diffusion of the interstitial O along the (101) twin boundary in MnP-type NiSi
functional: RPBE
remark: not checked against measurements; some host atoms leave their sites in the lowest form
segregation energy from the same defect in bulk NiSi (negative if bound): -1.71 eV